Formula, System, Method, Remark, Result
rhombohedral YOF, "Ir_Y, in the growth that favours it most, with chemical potentials relative to the elements of 0 eV for Ir and -7.77 eV for Y", r²SCAN with HSE06 band edges, not checked against measurements, energy of formation for net charge +3 with the electron chemical potential at the VBM -2.48 eV; energy of formation for net charge +2 with the electron chemical potential at the VBM -1.59 eV; energy of formation for net charge +1 with the electron chemical potential at the VBM 0.75 eV; energy of formation for net charge 0 with the electron chemical potential at the VBM 3.29 eV; energy of formation for net charge -1 with the electron chemical potential at the VBM 6.41 eV; energy of formation for net charge -2 with the electron chemical potential at the VBM 10.24 eV
a-InGaZnO (In:Ga:Zn = 1:2:1), "Ga atom (with a share of the trapped electrons; neighbours O at 1.84, 1.91 and 2.02 Å; nearest metal Ga at 2.43 Å; 2.09 Å from the defect) at an O vacancy holding one H (charge -1; as H on metal; the missing O was bonded to 2 Ga and 1 Zn; nearest metals Ga at 1.4 Å, Ga at 2.1 Å, Zn at 2.6 Å, Ga at 2.9 Å and Ga at 3.1 Å)", LAK on r²SCAN geometries, "such values missed their lab check; a learned potential made the glass; it may ionize in a larger cell; metals trap two of the electrons, and in HSE06 such forms are almost never as stable as charge +1; the sign means little, as η is near 1", ⁷¹Ga quadrupole coupling C_Q (eQV_zz/h) -27.6 MHz; electric field gradient asymmetry parameter 0.84